DFT results

NaLi2BrI2 [No. 139] (at 1 GPa) was studied in r2SCAN+D3(BJ), where its lowest zone-center optical phonon frequency (negative if imaginary) equals 50.56 cm^-1, its average electronic part of the relative permittivity equals 3.554, its directionally averaged long-wavelength refractive index equals 1.885 and its birefringence Δn (n_e − n_o) equals -0.021.
TaVC2 [No. 59] was studied in PET-OMAD-S (machine-learned potential), where its lowest zone-center optical phonon frequency (negative if imaginary) equals 103.8 cm^-1.
Within PBEsol, Ba2SrO3 [No. 71] (uniaxial strain ε = +1.5% along [010]) is found to have a lowest zone-center optical phonon frequency (negative if imaginary) of -25.44 cm^-1, an average electronic part of the relative permittivity of 4.176 and a directionally averaged long-wavelength refractive index of 2.043.
Within r2SCAN, hexagonal Pd2Ge ([0001]–[11-20] shear strain: +5.4%) is found to have a lowest zone-center optical phonon frequency (negative if imaginary) of 53.78 cm^-1.
Within r2SCAN, NiPtH6 [No. 148] is found to have a lowest zone-center optical phonon frequency (negative if imaginary) of 160.2 cm^-1.
Within r2SCAN, Ti5In [P-62m] (+0.5% biaxial strain in the (0001) plane) is found to have a lowest zone-center optical phonon frequency (negative if imaginary) of 124.5 cm^-1.
Within PBEsol, Heusler TiPd2Sn [Fm-3m] is found to have a lowest zone-center optical phonon frequency (negative if imaginary) of 90.51 cm^-1.
Within r2SCAN, SrCuGe3 [No. 107] is found to have a lowest zone-center optical phonon frequency (negative if imaginary) of 98.09 cm^-1.